| compound | space group | system | method | remark | result |
|---|---|---|---|---|---|
| cristobalite-like germanium diselenide | I-42d | gold replacing germanium | DD-RSH-CAM | - | shortest Au–Se bond length, q = +3 2.57 Å; Au off-site displacement, q = +3 1.72 Å; shortest Au–Se bond length, q = +2 2.45 Å; Au off-site displacement, q = +2 1.82 Å; shortest Au–Se bond length, q = +1 2.45 Å; Au off-site displacement, q = +1 1.64 Å |
| orthorhombic germanium selenide | - | gold replacing germanium | DFT-HSE06 | this charge state isn't settled | shortest Au–Se bond length, q = +1 2.52 Å; Au off-site displacement, q = +1 1.36 Å |
| ordered Mg0.25Zn0.75Se | P-43m | interstitial gold, an ordered alloy | DFT-HSE06 | - | shortest Au–Se bond length, q = +1 2.40 Å; shortest Au–Zn bond length, q = -1 2.70 Å |